Calculated properties

Formula; Space group; System; Functional; Remark; Result
diffusion of the pair of substitutional Cl and a vacancy on Al sites along the coincidence interface of Al3Sc(111) with N-terminated WC-type TaN(0001); -; coincidence-site match of 1:4 surface cells, θ = 0°, TaN strain -1.6%, -1.6%; DFT (PBEsol); "the same calculation in r2SCAN missed its lab check; an idealized interface"; defect formation energy at the boundary minus that of the same defect in bulk Al3Sc -0.99 eV
HfAl2O5 in non-crystalline form; -; one triplet O2 molecule, most favorable site in one cell, center to nearest glass atom 0.89 Å before insertion, shortest contact after insertion 2.43 Å for O–Hf; rev-vdW-DF2 on r2SCAN+rVV10 geometries; "not checked against measurements; a learned potential made the glass; bonds of the glass change; the search can miss sites where the gas takes an electron or reacts"; E_sol (vs. free gas, < 0 if bound) 0.70 eV
isolated Sb adatom at the A step of stepped Pd(111) (square microfacet); -; -; DFT (PBEsol); the same calculation in r2SCAN+rVV10 missed its lab check on barriers; "upper-terrace diffusion barrier (hopping) 0.116 eV; hop barrier for an adatom attached at the step's foot, moving along the step 0.542 eV; energy barrier for an adatom at the upper step edge to hop down to the lower terrace 0.865 eV; ΔE_ES for the hopping mechanism, E_TS(descent) − E_TS(terrace) 0.849 eV; exchange barrier for interlayer transport down the step, measured from the upper-edge site 0.173 eV; ES barrier for descent by exchange, E_saddle(step) − E_saddle(terrace) 0.158 eV"
bixbyite In2O3; Ia-3; Te on O's site, net spin 0 μB at charge +6 and 1 μB at charge +5, in a metastable form at charge +6; HISS; "it has rearranged away from the named sites; a lower state was found; one charge is never the lowest (negative U); an unsure charge correction; one vibration describes it poorly; the host also self-traps holes; from an extrapolated curve; such barriers missed their lab check, and real ones can be far lower"; hole capture barrier from Marcus theory (initial charge state +5) 0.00 eV